revTPSS predicts that ordered In0.5Al0.5N in R3m, no. 160 (-0.8% [0001] uniaxial strain) has a directional harmonic mean hole mass ⟨1/mh*⟩⁻¹ of 0.259 m0, a strain energy of 1.024 meV per atom and a uniaxial stress (tension positive) of -2.392 GPa.
r2SCAN meta-GGA predicts that LiLaV2O7 (lithium lanthanum vanadium oxide) in I-4m2, no. 119 (remark: doubtful: the result may have an error that comes from the set-up or the analysis) has a directional harmonic mean hole mass ⟨1/mh*⟩⁻¹ of 1.343 m0.
DFT-LDA predicts that ordered Ga0.75Al0.25N in P3m1, no. 156 has a directional harmonic mean hole mass ⟨1/mh*⟩⁻¹ of 0.622 m0.
DFT (PBEsol) gives LaYAl2O6 (lanthanum yttrium aluminum oxide) in Imm2, no. 44 (shear strain of +3.6% between the [001] and [100] directions) (remark: doubtful) a directional harmonic mean hole mass ⟨1/mh*⟩⁻¹ of 1.599 m0.